Simulation summary

[r2SCAN] Ca2CuO3 (Immm), Mg substituting for Cu, 1 in 5: mean density of states in a window of roughly ±0.4 eV centred on EF = 0.124 states/eV per atom
[PBEsol] Pd₇ZnSb₂As₂ (I4/mmm): a-axis lattice constant = 3.844 Å, c = 29.86 Å, mass per unit volume = 9.062 g/cm3, average distance from each atom to its closest neighbor = 2.521 Å, minimum interatomic distance = 2.430 Å
[PBEsol+DMFT] Cu₄O₃ (I4₁/amd), N replacing O (site 1 of 2), with 16.7% nitrogen: max. long-lived d moment (PM state) = 0.029 Bohr magnetons, largest instantaneous d-shell moment m_inst = 0.385 Bohr magnetons
[BEEF-vdW] Al2InB3P3Sb3 (P31m): highest Gamma-point phonon wavenumber of the calculated cell = 637.6 cm⁻¹, excess enthalpy over a mechanical mixture of P3m1 InBPSb and P3m1 AlBPSb = -4.505 meV per atom
[HSE06] Ba₃CuIn(010) surface (C2/m), 8.6 Å slab: E_vac − EF = 2.16 eV
[r²SCAN-L] Ga₃Al₃NAs₅ (Pm), neutral vacant Ga site (site 3 of 3), 24-site supercell: mean density of states in a window of roughly ±0.4 eV centred on EF = 0.332 states/eV per atom
[PET-OMat-S (machine-learned potential)] 2H-niobium diselenide (P6₃/mmc), As replacing Se, sublattice concentration 1/16 (remark: doubtful: it includes the strain energy of another functional's geometry): energy of substitution = 1.62 eV
[OFR2] TiNi₂Si₆ (P-3m1): mean density of states in a window of roughly ±0.4 eV centred on EF = 0.375 states/eV per atom